First-principles data

At the rev-vdW-DF2 level, P2S3 (Pnma) (remark: doubtful) shows a R at 589 nm of 45.09 %, a n at 589 nm of 4.630 and an extinction coefficient κ (λ = 589 nm) of 1.426. At the GW (G0W0@r²SCAN) level, chalcopyrite-type zinc silicon diphosphide shows a calculated band gap E$_{g}$ of 2.06 eV. Experiment gives it a band gap of 2.1 eV (chalcopyrite). According to r²SCAN, Ba4 O10 Si3 (#139) has an electron effective mass m* of 0.45 m_0. According to PBEsol+SOC, In1 Ni2 Np2 (#127) (+1.2% uniaxial strain along [110]) (remark: not the ground state) has a magnetic moment per atom of 1.22 μB per atom. At the TPSSh level, Ca1 Cl6 Mn1 (#148) shows a calculated band gap E$_{g}$ of 2.09 eV. At the HSE06 level, Br6 Pb1 Sb1 Tl1 (#149) shows a density of 4.678 g/cm3, a mean nearest-neighbour (NN) spacing of 2.903 Å, an a-axis lattice constant of 7.559 Å, a lattice constant c of 7.265 Å and a mean bond length between the Pb site and its 6 nearest neighbours of 3.043 Å. According to r²SCAN, BaSb7O9 (P4/mmm) has a formation energy of -1.03 eV atom⁻¹. At the WC level, As1 Ga1 P2 Sb2 (#44) shows a density of states N(E) averaged over approximately E$_{F}$ ± 0.2 eV of 0.288 states/eV per atom.